DFT results

* interstitial hydrogen near the interface between SiO2 and Si(111), 5.3 Å into the amorphous SiO2 from interface 2, bonded to 1 O at charge +1, bonded to 1 Si at charge -1: DFT-HSE06 (remark: one site in one model; this method missed its lab check; includes rebonding) ΔQ (+1/-1) 8.5 amu^½ Å
* clean Cu(111) surface, surface Cu atom (bonded to 9 Cu, and to I and Hf of the adsorbate; 0.1 Å above the adsorbate-free surface's top heavy atom; one of 3 alike) beside intact adsorbed HfI4, coverage 1.14 per nm²: r²SCAN+rVV10 shortest Cu–Cu bond 2.51 Å, longest Cu–Cu bond 2.61 Å, d(Cu–I_ads) 2.76 Å, d(Cu–Hf_ads) 3.24 Å
* isolated neutral Ar–Ge atom pair, lowest electronic state found, relative to the separate atoms: scalar-relativistic MP2 (remark: not checked against measurements) V(r = 1.5 Å) 13.70 eV, V(r = 1.6 Å) 9.280 eV, V(r = 1.8 Å) 4.322 eV, V(r = 2 Å) 2.019 eV, V(r = 2.2 Å) 0.914 eV, V(r = 2.4 Å) 0.378 eV
* a-In–Ga–Zn–O with cation ratio In:Ga:Zn = 2:1:2, O atom (bonded to 3 In and 1 Ga at 1.84 to 2.50 Å), defect-free, quenched sample 3: HSE06 on r²SCAN geometries (remark: such values missed their lab check; a learned potential made the glass) ¹⁷O quadrupolar coupling constant C_Q -4.69 MHz
* atomic O adsorbed on Si-terminated CoSi2(111) precovered with 3.6 CO per nm², 1.12 nm² cell: rev-vdW-DF2 (remark: this method missed its lab check on clean surfaces) formation energy with H2O(g) and H2(g) as reference states -0.13 eV, shift in adsorption energy vs. the clean surface (positive if weaker) 0.00 eV
* bare Ru(0001) versus amorphous Si3N4 with 4.3 NH2 and 4.3 NH per nm², initial uptake of bis(ethylcyclopentadienyl)ruthenium after the inhibitor CF3COOH (100 Pa; a full layer wherever it stays), precursor at 10 Pa: transition-state theory on r²SCAN+rVV10 (no better than guessing on published processes) (remark: this method missed its lab check on sticking probabilities; first steps on ideal surfaces, not a film's selectivity; one patch of a glass that a learned potential made; the slab has a lower form; this approach missed its lab check on selectivity; uptake on Si3N4 may be too high) log10 of the relative uptake rate on Ru(0001) versus Si3N4 at 150 °C 0.3
* isolated neutral Br–Cs atom pair, lowest electronic state found, classical scattering by the repulsive part of the potential, Br striking Cs at rest, by laboratory energy: scalar-relativistic r²SCAN (remark: not checked against measurements) Sn(E = 160 eV) 430 eV Å², Sn(E = 480 eV) 775 eV Å², Sn(E = 1601 eV) 1380 eV Å², Sn(E = 4804 eV) 2160 eV Å²
* 5-atom Pd cluster on the Ta(110) surface, lowest form found, unreacted with the surface: DFT-PBEsol (remark: the same calculation in r2SCAN+rVV10 missed its lab check) energy gain per atom on clustering of isolated adatoms (positive if clustering is favorable) 0.08 eV, energy required to detach a single atom from the cluster onto the bare surface as an isolated adatom 0.12 eV, formation energy per atom relative to the bulk metal -1.01 eV, Eb/n relative to isolated gas-phase atoms (positive = bound) 5.45 eV, splitting energy into 3-atom + 2-atom adsorbed clusters 0.20 eV
* an isolated pair of neutral Li and Au atoms, lowest electronic state found, relative to the separate atoms: scalar-relativistic PBE0 (remark: not checked against measurements) V(r = 1.5 Å) 1.744 eV, V(r = 1.6 Å) 0.165 eV, V(r = 1.8 Å) -1.656 eV
* the reaction H2O* → OH* + H* on Mo(110) precovered with 2.3 (Cp) per nm², 1.75 nm² cell: optB88-vdW//rev-vdW-DF2 (remark: not checked against measurements) energy change of the surface reaction, each species adsorbed on its own -1.40 eV
* hydroxylated β-Ga2O3(010) (initially 5.8 terminal and 5.8 bridging OH/nm²) with 8.7 OH/nm² replaced by Br, removal of one surface atom as GaBr3(g), 1.37 nm² cell: rev-vdW-DF2//r²SCAN+rVV10 (remark: not checked against measurements; a rebuilt layer, which a real surface needn't reach; an upper bound) energy required for removal at the least strongly held site found, any ligands being taken from the surface 0.96 eV
* SiO2(101) (α-cristobalite, 4.9 Si–CH3 nm⁻²), C atom (in C2H6N; bonded to 3 H and N; 4.6 Å above the adsorbate-free surface's top heavy atom; one of 2 alike) of reacted Sn(NMe2)4 (split into C7H21N3Sn (with CH3 from the slab, with no bond to the surface) and C2H6N (on Si)), coverage 0.61 per nm²: HSE06 ΔSCF on r²SCAN+rVV10 geometries (remark: its lab check passed, but had no case like this; other products may be lower) BE(C 1s) relative to E_vac of the surface prior to adsorption (single-line experimental calibration) 290.96 eV
* the Hf vacancy on Al/Hf-terminated CrB-type HfAl(001), ideal cut: DFT-r2SCAN (remark: not checked against measurements; its lowest form is Al vacancy plus Al on Hf's site; uses lower magnetic states in which it wasn't relaxed; this ideal face wouldn't be stable in equilibrium) Vineyard frequency prefactor, hop along [100] 100 THz, magnitude of the imaginary frequency at the saddle point, along [100] 2.2 THz
* m-zirconium oxide, defect pair of a hydrogen interstitial defect and a vacant oxygen site, charge +1, on the O site with 3 Zr at 2.05 to 2.16 Å: DFT-r2SCAN (remark: such values missed their lab check, which had only other elements; the H fills the vacancy) initial-state Zr 3d core-level binding energy shift relative to the pristine crystal for an atom 2.1 Å from the defect center 0.26 eV, Zr 3d binding energy shift from the defect-free crystal in the initial-state approximation, for one atom 2.2 Å from the defect centre (lower value of 2 site types at this distance) 0.21 eV, initial-state Zr 3d core-level shift (CLS, binding-energy scale) from pristine bulk for one atom in the shell 2.2 Å from the defect center, higher in value of the shell's 2 site classes 0.39 eV, initial-state Zr 3d core-level binding energy shift relative to the pristine crystal for an atom 3.6 Å from the defect center 0.16 eV
* β-trisilicon tetranitride, iridium interstitial defect, net spin 2 μB at charge +1 and 1 μB at charge 0: DD-r²SCAN (remark: such barriers missed their lab check, and real ones can be far lower) hole capture barrier from Marcus theory (initial charge state 0) 1.05 eV
* amorphous WO3 with 4.1 OH per nm² (a model of tungsten's native oxide), (cyclopentadienyl)trimethoxohafnium adsorbed, 1.46 nm² cell: rev-vdW-DF2//r²SCAN+rVV10 (remark: not checked against measurements; a structure isn't fully relaxed; one patch of a glass that a learned potential made; the adsorbed molecule has a nearly broken bond) molecular adsorption energy (negative if bound) -1.64 eV
* tetragonal moly disilicide (No. 139), oxygen interstitial defect: LAK + defect scattering theory (remark: not checked against measurements; only the initial slope, as a whole at.% may add far less) orientationally averaged specific residual resistivity (dilute limit) 45.1 μΩ cm per at.%
* Al(N(CH3)2)Cl2 on the Al-terminated RuAl(100) surface: optB88-vdW//rev-vdW-DF2 (remark: the same calculation in rev-vdW-DF2 missed its lab check on binding energies) ΔG of adsorption at 200 °C and a pressure of 10 Pa, harmonic adsorbate model -1.48 eV, ΔG of adsorption at 300 °C and a pressure of 10 Pa, harmonic adsorbate model -1.19 eV, ΔG of adsorption at 400 °C and a pressure of 10 Pa, harmonic adsorbate model -0.89 eV
* clean Ru(0001) surface, reaction Ru(EtCp)2 → C14H17Ru* + H* (by C-H scission; Ru(EtCp)2 = bis(ethylcyclopentadienyl)ruthenium) at a full inhibitor layer of HCOOH (bound by HCOOH → CHO2* + ½ H2; 7.6 per nm²), less one molecule per cell,, 1.57 nm² cell: r²SCAN+rVV10 (remark: an unconfirmed saddle) Bader net atomic charge of the reacting Ru at the saddle point 0.15 e, Bader net atomic charge of the reacting C at the saddle point -0.16 e, Bader net atomic charge of the reacting H at the saddle point -0.05 e
* silicon (space group Fd-3m) substitutionally doped with indium to 9.2×10²⁰ atoms/cm³ (1.85 atomic percent), periodic array of neutral dopants, at the undoped r2SCAN lattice, no spin-orbit coupling: TASK on r²SCAN geometries (remark: not checked against measurements; the Fermi level is uncertain) VBM position above EF 0.326 eV, depth of EF below the CB edge 1.096 eV
* gas-phase dissociative ionization e⁻ + GaMe2(OtBu) → GaMe2⁺ + OtBu + 2 e⁻: PBE0-D3(BJ)//ωB97X-D3(BJ) (remark: not checked against measurements) thermochemical threshold Eth(0 K) 9.84 eV
* gas-phase ligand-exchange reaction SiHCl3 + Al(C2H5)3 → SiHCl2CH2CH3 + Al(C2H5)2Cl: CCSD(T)//ωB97X-D3(BJ) (remark: not checked against measurements) enthalpy change from reactants to products at 298 K -105.0 kJ/mol
* CHCHCHCHCCCHCH* → CHCHCCCHCH* + C2H2* step on the Si-terminated IrSi(011) surface, indexed with b < a < c: r²SCAN+rVV10//rev-vdW-DF2 (remark: not checked against measurements) energy change of the surface reaction, each species adsorbed on its own -0.28 eV
* gas-phase ion-pair process e⁻ + V(OH)3 → V(OH)2⁺ + OH⁻ + e⁻: B2GP-PLYP-D3(BJ)//ωB97X-D3(BJ) (remark: not checked against measurements) thermochemical threshold Eth(0 K) 9.70 eV